Within DFT (PBE), ScTiN2 in Pmmn (+2% uniaxial strain along [010], other dimensions held) is found to have a mean nearest-neighbour distance of 2.155 Å, a smallest first-neighbour distance of scandium of 2.214 Å and a distance from scandium to the furthest atom in its first coordination sphere of 2.249 Å.

VFe6Co5 in Cmmm (shear strain of +6.75% between the [100] and [010] directions) was studied in DFT (PBE) (remark: doubtful), where its mean nearest-neighbour distance equals 2.420 Å, its smallest first-neighbour distance of cobalt equals 2.415 Å and its distance from cobalt to the furthest atom in its first coordination sphere equals 2.537 Å.

LiAg2H6 in P321 (+3% biaxial strain in the (10-10) plane, other dimensions held) was studied in DFT (PBEsol), where its mean nearest-neighbour distance equals 1.833 Å, its smallest first-neighbour distance of hydrogen equals 1.803 Å and its distance from hydrogen to the furthest atom in its first coordination sphere equals 1.988 Å.

Within DFT (PBE), Ge2Sn in P3m1 (ε_biax = -2.25% in the (0001) plane, all other strains zero) is found to have a mean nearest-neighbour distance of 2.565 Å, a smallest first-neighbour distance of germanium of 2.503 Å and a distance from germanium to the furthest atom in its first coordination sphere of 2.677 Å.

Within r2SCAN meta-GGA, Pb2ZrSnO6 in Fm-3m (in the unit cell of Ba2ZrSnO6) is found to have a mean nearest-neighbour distance of 2.248 Å and a Pb-site bond length averaged over the 12 nearest neighbours of 2.948 Å.

Within DFT (PBE), Au6CTe in P-6m2 (remark: doubtful) is found to have a mean nearest-neighbour distance of 2.494 Å.

MnPtAs in F-43m (on the lattice of MnPtSb) was studied in DFT (PBE), where its mean nearest-neighbour distance equals 2.697 Å and its As-site bond length averaged over the 4 nearest neighbours equals 2.697 Å.

Within r2SCAN meta-GGA, orthorhombic ZnSiN2 in Pna21 (+2.4% biaxial strain in the (010) plane, other dimensions held) is found to have a mean nearest-neighbour distance of 1.834 Å, a smallest first-neighbour distance of silicon of 1.752 Å and a distance from silicon to the furthest atom in its first coordination sphere of 1.774 Å.